1. dissociative electron ionisation of an isolated HfOCl molecule giving neutral HfO, Cl⁺ and 2 outgoing electrons: PBE0-D3(BJ)//ωB97X-D3(BJ) (remark: not checked against measurements) minimum energy thermochemically required for the reaction at 0 K 17.39 eV